DFT results

Formula & Space group & System & Functional & Remark & Result \\
\hline
kesterite Cu2ZnSnSe4 & I-4 & S substituting for Se, 1 in 20 & r2SCAN & - & cell length a 5.685 angstrom; ⟨d⟩ from the doped site to its 4 NNs 2.348 angstrom; relative change in volume per atom -0.790 % \\
V2Mn4GeSi & P4/mmm & - & PBEsol & - & DOS within ~0.4 eV of EF 0.743 states/eV per atom; electron spin polarization in an energy window around EF -37.86 %; largest single-site spin moment (m_max) 0.574 Bohr magnetons \\
YHBrI & P63mc & nanosheet, layer count 3 & LDA & doubtful & VBM depth below vacuum 5.82 eV \\
Sr4S3 & R-3m & - & PBEsol & - & wavenumber of the lowest-lying optical phonon at the Brillouin zone centre (negative if imaginary) 49.72 cm^-1 \\
Ni3AgAl4 (110) surface & P4/mmm & film 10.2 angstroms in thickness & r2SCAN & - & surface formation energy 1.54 J m⁻² \\
lacunar spinel Mo4GaSe8 & - & Fe substitutional on Ga, 1/4 substitution & SevenNet-l3i5 (machine-learned potential) & - & energy of substitution 1.43 eV \\
Pd2Sn (10-10) surface & P-62m & film 6.4 angstroms in thickness & r²SCAN+SOC & doubtful: it includes the strain energy of another functional's geometry & surface formation energy 1.31 J m⁻² \\
chalcopyrite ZnSiAs2 & I-42d & Co substituting for Zn, 1 in 8 & MACE-MPA-0 (machine-learned potential) & - & energy of substitution 1.10 eV \\
Y2Pt3PdGe4 & C222 & Ag substituting for Pt (4-fold site), 1 in 9 & PBEsol & - & energy of substitution 1.20 eV \\
Ag5Cu2 & C2/m & - & r2SCAN & - & ΔEf 0.06 eV per atom \\
ordered In0.6Ga0.4N & R3m & neutral Ga-on-In antisite defect (site 2 of 3), 30-site supercell & HSE06 & - & theoretical widest band gap in the vicinity of the Fermi level 1.088 eV; theoretical HOMO-LUMO gap 1.088 eV \\
NbMo3Se8 & P-6m2 & neutral vacancy on the Se sublattice (site 4 of 4), 36-site supercell & LDA & - & DOS within ~0.4 eV of EF 0.302 states/eV per atom \\
ScTeSe (010) surface & Cmcm & film 21.7 angstroms in thickness & HSE06 & - & theoretical VBM–CBM gap 0.00 eV \\
Ba4Pd5Rh3Cd4 & Cm & - & r2SCAN & - & ρ 7.489 g/cm3; average distance from each atom to its closest neighbor 2.795 angstrom; cell length a 11.71 angstrom; lattice parameter b 9.266 angstrom; unit cell dimension c 9.491 angstrom; conventional unit cell angle β 127.6 deg \\
D022 VPd3 & - & Nb substitutional on vanadium, 1/8 substitution & r²SCAN+D3(BJ)-ATM & - & DOS within ~0.4 eV of EF 0.827 states/eV per atom; electron spin polarization in an energy window around EF 35.40 %; largest single-site spin moment (m_max) 1.603 Bohr magnetons \\
GaGeSb & R-3m & neutral H interstitial, 24-atom cell & HSE06 & - & DOS within ~0.4 eV of EF 0.152 states/eV per atom \\
Pt4Ag & - & (101) thin film, ≈10-Å-thick layer, film plane {531} in the underlying cubic frame, outermost Pt exchanged for Rh & PBEsol & doubtful & largest single-site spin moment (m_max) 0.131 Bohr magnetons \\
WPt2Ni2 & C2/m & neutral H interstitial defect, 30-site supercell & r2SCAN & - & largest displacement magnitude among host-lattice atoms 0.088 angstrom \\
Sr3IrN3 (0001) surface & P63/m & film 7.9 angstroms in thickness & SG4 & doubtful: it includes the strain energy of another functional's geometry & surface formation energy 0.67 J m⁻² \\
Sc3MoO6 & R-3 & Hf substitutional on Sc, 1/12 substitution & r²SCAN+D3(BJ)-ATM & doubtful: it includes the strain energy of another functional's geometry & energy of substitution 1.52 eV \\
Sc3Ir2In3 & P-62m & - & PET-OMAD-S (machine-learned potential) & - & ΔEf -0.70 eV per atom \\
HfVS2Se2 & - & nanosheet & HSE03 & doubtful: this k-mesh is coarse for a metal & electron work function 6.24 eV \\
CoNi2Se4 (010) surface & C2/m & film 5.4 angstroms in thickness & HSE06 & - & electron work function 5.30 eV \\
Sc2HfZr2Co2 & P1 & - & r2SCAN & - & ΔEf -0.16 eV per atom \\
Sr4Nb3O10 & I4/mmm & Ba substituting for Sr (9-fold site), 1 in 8 & HSE12s & - & DOS within ~0.4 eV of EF 0.186 states/eV per atom \\
TiCoAl2 (11-20) surface & R-3m & film 6.9 angstroms in thickness & r2SCAN & - & surface formation energy 1.54 J m⁻² \\
InCuGa2O4 (11-20) surface & P-6m2 & film 6.0 angstroms in thickness & HSE06 & doubtful: the cells may differ in a second way, such as a distortion that only some of them made, so their differences needn't come from the stated change & theoretical direct band gap 0.529 eV \\
BaPd2Al & R-3m & Pb substitutional on Al, 1/8 substitution & AM05 & doubtful: it includes the strain energy of another functional's geometry & energy of substitution 0.97 eV \\
AcLaS4 (010) surface & Cm & film 7.7 angstroms in thickness & SCAN & - & theoretical direct band gap 1.939 eV \\
ScZrN2 (10-10) surface & R-3m & film 9.2 angstroms in thickness & LDA & - & electron work function 4.18 eV \\
Sc4CoZnGa2 & R-3m & Cd substitutional on Zn, 1/4 substitution & r2SCAN & - & cell length a 4.682 angstrom; unit cell dimension c 22.90 angstrom; ⟨d⟩ from the doped site to its 14 NNs 3.096 angstrom; relative change in volume per atom 1.096 % \\
RhCu4Al5 & P4/m & (110) surface, 9.3 Å film & vdW-DF & - & electron work function 4.08 eV \\